formula; case; theory; remark; result
N2H4* dissociation to NH2NH* and H* on the Ru(0001) surface with 1.3 preadsorbed EtCp ligands per nm²; 1.59 nm² of surface per periodic cell; optB88-vdW//rev-vdW-DF2; the same calculation in rev-vdW-DF2 missed its lab check on clean surfaces' barriers; "activation barrier from the adsorbed reactant 0.90 eV; reverse activation barrier from the separately adsorbed products 1.58 eV"
neutral complex [Ti(C6H5O)(OH)3(H2O)] in water; "distorted trigonal bipyramidal, singlet, ligand bound by 1 phenolic O; ligand, in any protonation state: phenolate"; B3LYP-D4/C-PCM with no outer waters; -; "O-H bond length of the most positive H 0.971 Å; zero-point energy 411.4 kJ/mol; coordination number of Ti 5"
Sn at the Σ5 symmetric tilt grain boundary on the (210) plane with [001] tilt axis in fcc Rh; A = 0.81 nm² per solute; r2SCAN; "not checked against measurements; the host has moments that may be an artifact"; free-surface segregation energy from a substitutional site in bulk Rh (negative if bound) (solute at its most stable site on either fracture surface) -1.87 eV
Co at the Σ5 (310)[001] symmetric tilt grain boundary in fcc Cu; substituting on the most compressed Cu site, one solute atom per 0.81 nm²; r2SCAN; this method missed its lab check; segregation energy from a substitutional site in bulk Cu (negative if bound) 0.15 eV